Simulation summary

When MnB in Cmcm (+1.6% biaxial (010) strain at constant perpendicular cell length) is calculated with PBEsol+DMFT, the largest lasting moment of a d shell in the paramagnet is 1.210 μB, the largest instantaneous moment of a d shell is 2.217 μB and the mass enhancement of the quasiparticles is 3.018.
When Co₂Se in Cmcm (at the lattice parameters of Co₂Te) is calculated with PBEsol+DMFT, the largest lasting moment of a d shell in the paramagnet is 0.592 μB, the largest instantaneous moment of a d shell is 1.588 μB and the mass enhancement of the quasiparticles is 1.944.
We ran PBEsol+DMFT on orthorhombic FeB₄ (+2% uniaxial strain parallel to [010]) and found that its largest lasting moment of a d shell in the paramagnet is 0.172 μB, its largest instantaneous moment of a d shell is 1.604 μB and its mass enhancement of the quasiparticles is 1.183.
When Cd₃Fe₄Ge in P4/mmm (at the lattice parameters of Fe₄Al₃Ge) is calculated with PBEsol+DMFT, the largest lasting moment of a d shell in the paramagnet is 1.373 μB, the largest instantaneous moment of a d shell is 2.010 μB and the mass enhancement of the quasiparticles is 2.652.
We ran PBEsol+DMFT on Ni2SiO4 in Fd-3m (at 10 GPa) and found that its largest lasting moment of a d shell in the paramagnet is 1.867 μB and its largest instantaneous moment of a d shell is 1.901 μB.
When Rh₂MnTi in P4/mmm (at the lattice parameters of ScMnRh₂) is calculated with PBEsol+DMFT, the largest lasting moment of a d shell in the paramagnet is 3.940 μB and the largest instantaneous moment of a d shell is 4.042 μB.
We ran PBEsol+DMFT on NiFe₅Cr₂ in I4/mmm and found that its largest lasting moment of a d shell in the paramagnet is 1.175 μB, its largest instantaneous moment of a d shell is 2.352 μB and its mass enhancement of the quasiparticles is 2.527.
When MoCu3S4 in Imm2 is calculated with PBEsol+DMFT, the largest lasting moment of a d shell in the paramagnet is 0.596 μB and the largest instantaneous moment of a d shell is 1.783 μB.
We ran PBEsol+DMFT on V₂ZrC in Cmcm and found that its largest lasting moment of a d shell in the paramagnet is 0.225 μB, its largest instantaneous moment of a d shell is 1.832 μB and its mass enhancement of the quasiparticles is 1.244.
When NiCo₄Fe₄Mn in P4mm is calculated with PBEsol+DMFT, the largest lasting moment of a d shell in the paramagnet is 1.738 μB, the largest instantaneous moment of a d shell is 2.383 μB and the mass enhancement of the quasiparticles is 2.841.
When ZnNi₈ in I4/mmm is calculated with PBEsol+DMFT, the largest lasting moment of a d shell in the paramagnet is 0.281 μB, the largest instantaneous moment of a d shell is 1.025 μB and the mass enhancement of the quasiparticles is 2.165.
We ran PBEsol+DMFT on Ga₂CrAs₂ in Ibam (at the lattice parameters of CrGa₂Sb₂) and found that its largest lasting moment of a d shell in the paramagnet is 2.556 μB and its largest instantaneous moment of a d shell is 3.047 μB.
We ran PBEsol+DMFT on Fe2Si in P-3m1 (+1.6% uniaxial strain along [0001]) and found that its largest lasting moment of a d shell in the paramagnet is 2.310 μB and its largest instantaneous moment of a d shell is 2.579 μB.
When GaMnAg₂Se₄ in Ama2 is calculated with PBEsol+DMFT, the largest lasting moment of a d shell in the paramagnet is 4.393 μB and the largest instantaneous moment of a d shell is 4.447 μB.
We ran PBEsol+DMFT on Mn2B3 in P63/mmc and found that its largest lasting moment of a d shell in the paramagnet is 0.218 μB, its largest instantaneous moment of a d shell is 1.845 μB and its mass enhancement of the quasiparticles is 1.318.
We ran PBEsol+DMFT on PdMn₅ in P3̄m1 and found that its largest lasting moment of a d shell in the paramagnet is 1.032 μB, its largest instantaneous moment of a d shell is 2.350 μB and its mass enhancement of the quasiparticles is 1.997.